Computed values

| formula | space group | case | functional | remark | magnetic moment per atom [Bohr magnetons per atom] |
|---|---|---|---|---|---|
| Ni3Co2 | Cmmm, no. 65 | constrained to the Rh3Co2 lattice | BEEF-vdW | - | 1.14 |
| Mn4C | Pm-3m, no. 221 | - | DFT (PBEsol) | doubtful | 0.03 |
| LaIrBiO6 | P-31c, no. 163 | constrained to the LaIrSbO6 lattice | hybrid DFT (HSE06) | - | 0.11 |
| Cr2VNb2N5 | P1, no. 1 | - | hybrid DFT (HSE06) | doubtful | 0.41 |
| SrCu2SbF8 | P-1, no. 2 | - | DFT (PBEsol) | - | 0.08 |
| SrRhAg2F8 | I-4m2 | at 8 GPa | hybrid DFT (HSE06) | - | 0.08 |
| CrSe | P63/mmc, no. 194 | - | vdW-DF-cx | - | 1.92 |
| Fe3Pt2PdNi6 | Pmm2 | at 10 GPa | DFT (LDA) | - | 1.10 |
| O | P42/mnm | at 4.5 GPa | rVV10 | - | 1.00 |
| Hf2VSe4Te2 | C2/m, no. 12 | at 6 GPa | rev-vdW-DF2 | - | 0.16 |
| Pr2Zr2O5S2 | I4/mmm | at 7.5 GPa | DFT (PBEsol) | - | 0.36 |
| NiAuCo3In | P-6m2 | - | DFT (LDA) | - | 0.77 |